First-principles data

cubic cobalt monoaluminide [Pm3̄m, No. 221], randomly placed interstitial C atoms, defect-to-lattice-site ratio 2.8:100, initial spin moments aligned parallel, no thermal displacements, directional average
functional: r2SCAN + Kubo-Greenwood on PBEsol geometries
remark: not checked against measurements; over 15% unsure, as the sampled cells differ; some moments ended antiparallel, which may not be the lowest order; this functional tends to overestimate metals' moments
residual resistivity of one spin channel alone (spin parallel to the starting moments): 160 μΩ cm
residual resistivity of one spin channel alone (spin antiparallel to the starting moments): 150 μΩ cm

cubic trinickel aluminide [Pm3̄m, No. 221], randomly placed Ni vacancies, 2.9 per 100 lattice sites, i.e. 4% of the Ni sublattice, ferromagnetic initialization, static lattice, directionally averaged
functional: PBEsol + Kubo-Greenwood
remark: the extrapolation to zero broadening is over 20% unsure; spin-orbit coupling, which is left out, would probably raise it; any ferromagnetism of this host is weak, and may not be real
residual resistivity of one spin channel alone (spin parallel to the starting moments): 40 μΩ cm
residual resistivity of one spin channel alone (spin antiparallel to the starting moments): 56 μΩ cm

Al₃V in amorphous form, melt-quenched, moments started parallel, atoms fixed, no phonons
functional: LDA + Kubo-Greenwood on PBEsol geometries
remark: the same calculation in PBEsol missed its lab check on glasses; a learned potential made the glass
residual resistivity of one spin channel alone (spin parallel to the starting moments): 330 μΩ cm
residual resistivity of one spin channel alone (spin antiparallel to the starting moments): 330 μΩ cm

tetragonal moly disilicide [I4/mmm, No. 139], antisite disorder, Bragg–Williams S = 0.90 (1 perfect order, 0 complete disorder), ferromagnetic initial moments, no thermal vibrations, orientationally averaged
functional: LDA + Kubo-Greenwood on PBEsol geometries
remark: not checked against measurements; the true value may be far higher, owing to localization; the host has few or slow carriers, so it may be off severalfold; relaxed without spin
residual resistivity of one spin channel alone (spin parallel to the starting moments): 840 μΩ cm
residual resistivity of one spin channel alone (spin antiparallel to the starting moments): 840 μΩ cm

tetragonal Ru₂Al₃ [I4/mmm, No. 139], antisite disorder, Bragg–Williams S = 0.00 (1 perfect order, 0 complete disorder), ferromagnetic initial moments, no thermal vibrations, orientationally averaged
functional: PBEsol + Kubo-Greenwood
remark: not checked against measurements; the lattice partly rebuilt itself on relaxing; a cell changed shape, which a film might not allow; relaxed without spin
residual resistivity of one spin channel alone (spin parallel to the starting moments): 420 μΩ cm
residual resistivity of one spin channel alone (spin antiparallel to the starting moments): 420 μΩ cm

orthorhombic titanium monosilicide [Pnma, No. 62], antisite disorder, Bragg–Williams S = 0.90 (1 perfect order, 0 complete disorder), ferromagnetic initial moments, no thermal vibrations, orientationally averaged
functional: r2SCAN + Kubo-Greenwood on PBEsol geometries
remark: not checked against measurements; may be somewhat high, as the method gives the perfect crystal a resistivity too; the host has few or slow carriers, so it may be off severalfold; this functional tends to overestimate metals' moments; relaxed without spin
residual resistivity of one spin channel alone (spin parallel to the starting moments): 330 μΩ cm
residual resistivity of one spin channel alone (spin antiparallel to the starting moments): 340 μΩ cm